## trivanadium tetrasulfide (C2/m)
r2SCAN meta-GGA results
vibrational free energy (50 K): 47 meV/atom
vibrational free energy (100 K): 46 meV/atom
vibrational free energy (200 K): 35 meV/atom
vibrational free energy (298 K): 15 meV/atom
vibrational free energy (600 K): -85 meV/atom
vibrational free energy (1000 K): -277 meV/atom

## CoRu (Pmma)
r2SCAN meta-GGA results
zero point swelling: 0.46 % of volume
volume at 300 K: 12.26 Å³/atom
density at 300 K: 10.84 g/cm³
static bulk modulus: 246 GPa
bulk modulus at 0 K: 242 GPa
bulk modulus at 300 K: 235 GPa

## CdZnSe2 (P3m1)
r²SCAN and r²SCAN+rVV10 results
remark: signs depend on the cell's orientation
Pockels coefficient (r33): -3.90 pm/V
Pockels coefficient (r51): 1.16 pm/V
Pockels coefficient (r13): 0.96 pm/V
Pockels coefficient (r22): -0.05 pm/V

## Na2Pt(OH)6 (P-3)
r²SCAN+rVV10 results
nearest neighbours (O–H): 0.98 Å
nearest neighbours (Pt–O): 2.02 Å
nearest neighbours (Na–O): 2.31 Å

## CaNa$_{2}$O$_{9}$P$_{2}$V (Pnma)
r²SCAN+U results
rms displacement at 298 K (O, a): 0.087 Å
rms displacement at 298 K (O, b): 0.093 Å
rms displacement at 298 K (O, c): 0.088 Å

## CuMgSe$_{4}$Zn$_{2}$ (I-42m), T/K = 300
r2SCAN meta-GGA results
frequency below which heat is carried (50%): 36 cm-1
frequency below which heat is carried (90%): 82 cm-1

## Ge$_{2}$PtY (Immm)
r²SCAN with spin–orbit coupling results
remark: The undoped crystal's own electrons and holes change the coefficient by 10 μV/K or more up to 10²¹ per cm³ at 300 K, up to 10²¹ at 600 K and up to 10²¹ at 900 K, and the second set's often at heavier doping and lower temperature too. Those values hang on the overlap, and on giving electrons and holes the same relaxation time. HSE06 gives these bands no gap
undoped Seebeck coefficient (c, 300 K): -7 μV/K
undoped Seebeck coefficient (c, 600 K): -9 μV/K
undoped Seebeck coefficient (c, 900 K): -8 μV/K

## B19 IrMo (Pmma), T/K = 300
r2SCAN meta-GGA results
cubic forces at classical thermal displacements percent of harmonic: 12
four phonon percent of heat carrying phonons scattering: 11
tunnelling percent of conductivity: 0.00